First-principles data

M′-type neodymium orthotantalate / r²SCAN / mean Nd on-site force constant 226 N/m / mean Ta on-site force constant 585 N/m / mean O on-site force constant 223 N/m
Sr₂CaS₃ (space group P-3m1) / r2SCAN+rVV10 / mean Sr on-site force constant 93 N/m / mean Ca on-site force constant 80 N/m / mean S on-site force constant 86 N/m
K₅CuPoO₂ (space group P4/mmm) / r2SCAN+rVV10 / mean K on-site force constant 35 N/m / mean Cu on-site force constant 218 N/m / mean Po on-site force constant 45 N/m / mean O on-site force constant 138 N/m
NASICON-type BaTi₄(PO₄)₆ / r²SCAN / mean Ba on-site force constant 104 N/m / mean Ti on-site force constant 386 N/m / mean P on-site force constant 975 N/m / mean O on-site force constant 347 N/m
ordered Ba₀.₅Sr₀.₅F (space group R-3m) / r²SCAN / mean Ba on-site force constant 73 N/m / mean Sr on-site force constant 63 N/m / mean F on-site force constant 47 N/m
pyrite-type zinc diselenide (space group Pa-3) / r²SCAN / mean Zn on-site force constant 47 N/m / mean Se on-site force constant 123 N/m
Pr₄Bi₃ (space group I-43d) / r2SCAN+rVV10 / mean Pr on-site force constant 74 N/m / mean Bi on-site force constant 89 N/m
BaAu₂SnS₄ (space group I222) / r2SCAN+rVV10 / mean Ba on-site force constant 45 N/m / mean Au on-site force constant 118 N/m / mean Sn on-site force constant 221 N/m / mean S on-site force constant 131 N/m
C₈H₁₀K₂N₂Zn (space group C2/c) / r2SCAN+rVV10 / mean K on-site force constant 41 N/m / mean Zn on-site force constant 178 N/m / mean C on-site force constant 675 N/m / mean N on-site force constant 761 N/m / mean H on-site force constant 249 N/m
Hf₂ZrC₃ (space group P-3m1) / r²SCAN / mean Hf on-site force constant 286 N/m / mean Zr on-site force constant 286 N/m / mean C on-site force constant 219 N/m
Ti(SO3)2 (space group P21/c) / r2SCAN+U / mean Ti on-site force constant 343 N/m / mean S on-site force constant 644 N/m / mean O on-site force constant 277 N/m
RhS₂O₆F₂ (space group P-1) / r2SCAN+rVV10 / mean Rh on-site force constant 300 N/m / mean S on-site force constant 1245 N/m / mean O on-site force constant 396 N/m / mean F on-site force constant 222 N/m